PBEsol+DMFT predicts that CrPd2 (space group P2_1/m, #11) has a largest persistent d-electron local moment in the paramagnet of 4.052 μ_B and a maximum instantaneous local moment of a d shell of 4.186 μ_B.